First-principles data

tetragonal BaCoRhGe₂ (I4̄m2) by SevenNet-l3i5 (machine-learned potential) → VRH shear modulus G 26.85 GPa, Hill-averaged Young's modulus 69.74 GPa, elastic constant C11 109.7 GPa, elastic constant C12 37.53 GPa, elastic constant C13 44.06 GPa, elastic constant C33 64.29 GPa
Zr2CuGe (P4/mmm), on the lattice of Ti2CuGe by DFT-LDA → electronic density of states near the Fermi level (within about 0.2 eV) 0.659 states/eV per atom
Cd5HgSe4Te2 (P3m1) by PET-OMat-S (machine-learned potential) → lowest Γ-point phonon frequency excluding acoustic modes (imaginary reported as negative) 18.37 1/cm, mean κ_lat (T = 300 K) 1.846 W/(m K), basal-plane (⊥ c) lattice thermal conductivity at T = 300 K 1.879 W/(m K), phonon thermal conductivity along the c-axis at 300 K 1.781 W/(m K), average κ_L at 300 K (isotopically pure) 1.864 W/(m K)
LaScInN3 (P2/m) by hybrid DFT (HSE06) → theoretical minimum direct band gap 1.685 eV
BiSb3SeTe5 (Pm) by HSE06+D3(BJ) → theoretical minimum direct band gap 0.155 eV
PtRh2Cu (Cmmm) by PBEsol+DMFT → largest paramagnetic-state d-shell local moment at long times 0.203 Bohr magnetons, largest instantaneous d-electron local moment 1.270 Bohr magnetons, quasiparticle mass renormalization 1.212
WRuIr2 (I4/mmm) by SOGGA → atomic volume 14.1 Å³ per atom
trigonal YScInN₃ (P3m1), -1.5% biaxial strain in the (10-10) plane by DFT (PBEsol) → lowest Γ-point phonon frequency excluding acoustic modes (imaginary reported as negative) 107.1 1/cm, mean κ_lat (T = 300 K) 10.45 W/(m K), basal-plane (⊥ c) lattice thermal conductivity at T = 300 K 11.79 W/(m K), phonon thermal conductivity along the c-axis at 300 K 7.766 W/(m K), average κ_L at 300 K (isotopically pure) 10.46 W/(m K)